Calculated properties

When CCHCHCHC(ads) on the mixed Sc–Si termination of ScSi(010) (unit cell edges c < a < b) is calculated with optB88-vdW//rev-vdW-DF2 (remark: the same calculation in rev-vdW-DF2 missed its lab check), the formation energy referenced to gas-phase CH4 and H2 is 5.67 eV. We ran HSE06 on near-interfacial oxygen vacancy in the Al2O3/GaN(0001) system (2.7 Å inside the a-Al2O3 layer, measured from interface 1 with the Ga-face (0001) of GaN, site bonded to 3 Al atoms, with the Fermi level at the GaN VBM and the O2 molecule as the chemical-potential reference) (remark: one site in one model; includes a wider rearrangement of the stack; not converged with the cell's size; a lower structure may be missing; not checked against measurements) and found that its defect formation energy E_f for q = +2 is -0.58 eV. We ran rev-vdW-DF2 on CHCCHCHC adsorbed on the W (110) facet (remark: this method missed its lab check) and found that its formation energy referenced to gas-phase CH4 and H2 is 2.82 eV. We ran DD-PBE0 on substitutional F on the O site in amorphous In-Ga-O (In:Ga = 1:1) (O position with first-shell Ga at 1.88, 1.93 Å and In at 2.17 Å in the undefected host, E_F at the CB minimum, (1/2)F2 and (1/2)O2 as energy references) (remark: a learned potential made the glass; not checked against measurements; one site in one model; includes a lasting rearrangement of the glass) and found that its E^f (q = +1) is -0.77 eV and its E^f (q = -1) is 0.73 eV. When CC(O)CHCO adsorbed on the Rh (211) facet is calculated with optB88-vdW//rev-vdW-DF2 (remark: the same calculation in rev-vdW-DF2 missed its lab check), the E_form (ref. CH4(g), H2O(g), H2(g)) is 4.77 eV. We ran HSE06 on substitutional N at the O site in a-InGaZnO with In:Ga:Zn = 1:1:2 (former O site (originally Zn/Zn/In/Zn neighbors at 1.93/2.01/2.08/2.11 Å), E_F at CB edge, vs. 1/2 N2 and 1/2 O2) (remark: a learned potential made the glass; not checked against measurements, and a related check on crystals missed; a single hole may be bound too weakly; one site in one model) and found that its E^f (q = 0) is 4.68 eV. When Mo(CH3NCH2)(N(CH3)2) adsorbed on Si-terminated tetragonal MoSi2(112) is calculated with r²SCAN+rVV10//rev-vdW-DF2 (remark: the same calculation in rev-vdW-DF2 missed its lab check), the formation energy ΔE_f with respect to solid molybdenum and gaseous CH4, NH3 and H2 is 2.29 eV. When Co(CO) on Si-terminated CoSi2(111) with 2.7 Co atoms per nm² preadsorbed (A = 1.12 nm²) is calculated with r²SCAN+rVV10//rev-vdW-DF2 (remark: the same calculation in rev-vdW-DF2 missed its lab check on clean surfaces; may include the slab's own magnetism), the formation energy ΔE_f with respect to solid cobalt and gaseous CH4, H2O and H2 is 1.26 eV and the weakening of adsorption relative to the clean surface (positive if weaker) is 0.41 eV. When CCHCH(C)O adsorbed on the Ir (111) facet is calculated with r²SCAN+rVV10//rev-vdW-DF2 (remark: the same calculation in rev-vdW-DF2 missed its lab check), the E_form (ref. CH4(g), H2O(g), H2(g)) is 5.66 eV. When RuO(EtCp) adsorbed on Ru(10-15) is calculated with r²SCAN+rVV10//rev-vdW-DF2 (remark: the same calculation in rev-vdW-DF2 missed its lab check), the formation energy ΔE_f with respect to solid ruthenium and gaseous CH4, H2O and H2 is 4.89 eV. When N_O in a-InGaZnO4 (former O site (originally Zn/Zn/In/Zn neighbors at 1.92/1.95/2.09/2.22 Å), E_F at CB edge, vs. 1/2 N2 and 1/2 O2) is calculated with r2SCAN (remark: a learned potential made the glass; not checked against measurements, and a related check on crystals missed; one site in one model), the E^f (q = +1) is 5.54 eV and the E^f (q = -1) is 4.37 eV. We ran DD-PBE0 on molecular O2 at an interstitial site in a-In-Ga-O (In:Ga atomic ratio 1:2) (relative to O2 gas with E_F at the conduction band minimum, for a void-adjacent site whose q = 0 configuration is triplet O2 with neither O metal-bound) (remark: a learned potential made the glass; not checked against measurements, and a related check on crystals missed; without dispersion; one site in one model) and found that its E^f (q = 0) is 1.92 eV, its E^f (q = -1) is 0.00 eV and its E^f (q = -2) is -1.04 eV. When PO adsorbed on Al-terminated θ-CuAl2(001) is calculated with rev-vdW-DF2 (remark: this method missed its lab check), the E_form (ref. H2O(g), PH3(g), H2(g)) is -1.85 eV. When O-vacancy defect near the interface of an amorphous Al2O3 film on amorphous SiO2 (1.2 Å from interface 1 on the amorphous Al2O3 side, bonded to 3 Al atoms, E_F at the valence-band top of amorphous Al2O3, relative to molecular O2) is calculated with HISS (remark: one site in one model; a nearby site is lower; a lower state of another sort isn't counted; includes a wider rearrangement of the stack; a lower structure may be missing; not checked against measurements), the defect formation energy E_f for q = +2 is -1.56 eV. We ran optB88-vdW//rev-vdW-DF2 on MoHOCl2 adsorbed on the Mo (110) facet (remark: the same calculation in rev-vdW-DF2 missed its lab check; a pose with a barely broken bond is lower; some starts fell apart, so it may be short-lived) and found that its formation energy ΔE_f with respect to solid molybdenum and gaseous HCl, H2O and H2 is -4.77 eV. We ran r2SCAN on molecular N2 at an interstitial site in a-In-Zn-O (In:Zn atomic ratio 5:1) (site beside a cavity, molecular N2 when q = 0, metal-bonded through only one N, N–In bond length 2.53 Å, n-type limit with E_F at the CBM, vs. N2 gas) (remark: a learned potential made the glass; not checked against measurements; without dispersion; one site in one model) and found that its E^f (q = 0) is 0.90 eV. We ran HSE06 on H_O (one H on an O site) in amorphous In-Ga-Zn oxide with In:Ga:Zn = 4:2:3 (average over sites, Fermi energy at the conduction band bottom, with respect to ½O2 and ½H2) (remark: a learned potential made the glass; not checked against measurements; some of its traps are shallow in r2SCAN, and may ionise in a larger cell) and found that its E^f (q = -1) is 4.67 eV. When SiH2I on Si-terminated Mo3Si(110) is calculated with r²SCAN+rVV10//rev-vdW-DF2 (remark: the same calculation in rev-vdW-DF2 missed its lab check; some starts fell apart, so it may be short-lived), the E_form (ref. SiH4(g), HI(g), H2(g)) is -1.99 eV. When C2 on Si-terminated Mo5Si3(110) is calculated with RPBE//rev-vdW-DF2 (remark: the same calculation in rev-vdW-DF2 missed its lab check), the formation energy referenced to gas-phase CH4 and H2 is 4.80 eV. We ran r²SCAN+rVV10//rev-vdW-DF2 on CH3O adsorbed on Al-terminated γ-TiAl(110) (remark: the same calculation in rev-vdW-DF2 missed its lab check; the slab's lower magnetic state isn't used) and found that its E_form (ref. CH4(g), H2O(g), H2(g)) is -0.15 eV. When substitutional F on the O site in amorphous In-Ga-O (In:Ga = 2:1) (O position with first-shell Ga at 1.86, 1.94 Å and In at 2.26 Å in the undefected host, E_F at the CB minimum, (1/2)F2 and (1/2)O2 as energy references) is calculated with HSE06 (relaxed in HSE06) (remark: a learned potential made the glass; not checked against measurements; one site in one model; includes a lasting rearrangement of the glass), the E^f (q = -1) is 1.43 eV. We ran RPBE//rev-vdW-DF2 on CH2CH on β-Mo2N(001) with both Mo and N atoms in the terminating layer (remark: the same calculation in rev-vdW-DF2 missed its lab check) and found that its formation energy referenced to gas-phase CH4 and H2 is 2.31 eV. We ran r2SCAN on substitutional Cl at the O site in a-InGaZnO with In:Ga:Zn = 3:1:1 (where the host O had bonds of 1.83 Å to Ga and 2.07 and 2.20 Å to In, Fermi level at the bottom of the conduction band, with respect to 1/2 Cl2 and 1/2 O2) (remark: a learned potential made the glass; not checked against measurements; one site in one model) and found that its E^f (q = +1) is 1.46 eV. We ran r2SCAN on H interstitial close to the Si(001)/Si4O5N2 interface (1.3 Å into the Si from interface 1, bonded to 1 Si at charge +1, bonded to 1 Si at charge -1, Fermi level at the VBM of Si, against H2 molecules) (remark: one site in one model; includes a wider rearrangement of the stack; its depth differs with its charge; not checked against measurements) and found that its defect formation energy E_f for q = +1 is 0.13 eV. When interstitial H near the interface of HfO2/SiO2 on Si(110) (1.7 Å into the amorphous SiO2 from interface 4, the lower (110) face of Si against SiO2, bonded to 1 O at charge +1, bonded to 2 Hf at charge -1, Fermi level at the VBM of Si, against H2 molecules) is calculated with HSE06 (remark: one site in one model; the H stays a proton, with its electrons on the stack's own atoms; a charge may be bound only by the small cell; not checked against measurements), the defect formation energy E_f for q = 0 is 1.90 eV. We ran HSE06 on hydrogen interstitial (H_i) in a-In-Ga-Zn-O with In:Ga:Zn = 4:1:1 (averaged across sites, E_F at the CBM, relative to half the H2 energy) (remark: a learned potential made the glass; not checked against measurements; some of its traps are shallow in r2SCAN, and may ionise in a larger cell) and found that its E^f (q = -1) is 0.81 eV. When interstitial H near the interface of amorphous HfO2 on amorphous In3GaZn2O8 (6.2 Å into the amorphous HfO2 from interface 2, bonded to 1 O at charge +1, bonded to 3 Hf at charge -1, Fermi level at the VBM of amorphous In3GaZn2O8, against H2 molecules) is calculated with HSE06 (remark: one site in one model; the H stays a proton, with its electrons on the stack's own atoms; a charge may be bound only by the small cell; not checked against measurements), the defect formation energy E_f for q = 0 is 2.68 eV. We ran HISS on interstitial H near the Si0.5Ge0.5/Si(001) interface, with the Si0.5Ge0.5 pseudomorphic (0.0 Å into the Si from interface 1, bonded to 1 Ge + 1 Si at charge +1, bonded to 1 Si at charge -1, Fermi level at the VBM of Si0.5Ge0.5, against H2 molecules) (remark: one site in one model; not checked against measurements) and found that its defect formation energy E_f for q = +1 is 1.22 eV, its defect formation energy E_f for q = 0 is 1.90 eV and its defect formation energy E_f for q = -1 is 2.12 eV. We ran r²SCAN+rVV10//rev-vdW-DF2 on CN on the Ni/Si-terminated NiSi(010) surface (b < a < c setting) (remark: the same calculation in rev-vdW-DF2 missed its lab check) and found that its E_form (ref. CH4(g), NH3(g), H2(g)) is 2.22 eV. We ran rev-vdW-DF2 on CHNH adspecies on the Si-terminated (011) surface of IrSi (cell axes b < a < c) (remark: this method missed its lab check) and found that its E_form (ref. CH4(g), NH3(g), H2(g)) is 0.85 eV. When Ti(N(CH3)2)3Cp adsorbed on Si-terminated TiSi(210) (axes b < c < a) is calculated with RPBE//rev-vdW-DF2 (remark: the same calculation in rev-vdW-DF2 missed its lab check), the formation energy relative to gas-phase Ti(N(CH3)2)3Cp is 0.47 eV and the formation energy ΔE_f with respect to solid titanium and gaseous CH4, NH3 and H2 is 12.30 eV. We ran optB88-vdW//rev-vdW-DF2 on adsorbed W(CH3)2 on Si-terminated tetragonal WSi2(112) (remark: the same calculation in rev-vdW-DF2 missed its lab check; some starts fell apart, so it may be short-lived) and found that its E_form (ref. W(s), CH4(g), H2(g)) is 1.14 eV.